Computed values

| crystal | case | theory | remark | (+2/+1) charge transition level above the VBM of amorphous InGaZn<sub>4</sub>O<sub>7</sub> [eV] | E<sub>C</sub> − E<sub>t</sub> (+2/+1, a-InGaZn<sub>4</sub>O<sub>7</sub>) [eV] | (+2/+1) charge transition level above the VBM of amorphous Al<sub>2</sub>O<sub>3</sub> [eV] | E<sub>C</sub> − E<sub>t</sub> (+2/+1, a-Al<sub>2</sub>O<sub>3</sub>) [eV] |
|---|---|---|---|---|---|---|---|
| interstitial O near the interface of amorphous Al2O3 on amorphous InGaZn4O7 | 0.1 Å into the amorphous Al2O3 from interface 1, bonded to 2 O at charge +2, bonded to 2 Al + 3 Zn at charge -2 | HSE06 | one site in one model; a metastable level; not converged with the cell's size; its depth differs with its charge; this method missed its lab check | 1.54 | 0.94 | 1.40 | 4.04 |